Computed values

compound  space group  functional  energy of formation [eV/atom]
hexagonal CGa₂Mo₂  P6₃/mmc  PBEsol  -0.2
Sc3O4Br  Pmmn  r²SCAN  -3.4
trigonal SbSe  P3̄m1  r2SCAN+D4  -0.2
orthorhombic CNiZr₃  Cmcm  r²SCAN  -0.6
monoclinic RhSSn  P2₁/c  r²SCAN  -0.6
Tm2Ir2Cu  Immm  r²SCAN  -0.8
orthorhombic Ni₂Sc₃Si₃  Cmcm  PBEsol  -0.9
Ag3AsTe2S2  C2  r2SCAN+rVV10  0.0
cubic Ca₄₈Ge₇O₆₄Ti  Fm3̄m  r²SCAN  -3.0
sarabauite (CaO₁₀S₆Sb₁₀)  -  HSE06  -1.1
triclinic CoO₄₈V₁₆Zn₁₅  P1  r2SCAN+U  -2.1
tetragonal Ag₂KS₄Sb  I4̄2m  r2SCAN+rVV10  -0.5